NiW$_2$O$_7$ [Pnna] was studied in r²SCAN+U+rVV10, where its crystal density equals 7.95 g/cm³ and its energy above the lowest-energy combination of other phases equals 69 meV/atom.
Within DFT-r2SCAN, NiAl$_2$ [Fm-3m] is found to have a crystal density of 4.17 g/cm³, an energy above the lowest-energy combination of other phases of 89 meV/atom, a cohesive energy of the solid of 4.39 eV per atom and a total DOS at the Fermi energy of 0.42 per eV per atom.